Calculated properties

Within r²SCAN, Ca2Co3Cu [R-3m] is found to have a ΔEf of 0.09 eV atom⁻¹.
Within PET-OMat-S (machine-learned potential), NiCuIn4 [P4/mmm] is found to have a ΔEf of -0.08 eV atom⁻¹.
Within LDA, Hf2SiN [Immm] is found to have a ΔEf of -0.73 eV atom⁻¹.
Within RPA@r2SCAN, RbLaSeTe [R3m] is found to have a ΔEf of -1.82 eV atom⁻¹.